First-principles data

[r2SCAN] Al₂CuPd₆ in Fmmm, orthorhombic (remark: metallic, and in good metals electrons carry most of the heat): K/μ = 2.88, longitudinal wave velocity = 5.05 km/s, transverse acoustic velocity = 2.46 km/s, average elastic wave velocity vm = 2.76 km/s, characteristic Debye temperature Θ = 341 K, κ_min = 0.95 W m-1 K-1
[r2SCAN] CuBaS₂ in P4/nmm, tetragonal: L* (CIELAB colour) = 40, CIE a* = 12, CIELAB yellow-blue coordinate b* = -9, metric chroma C*ab = 15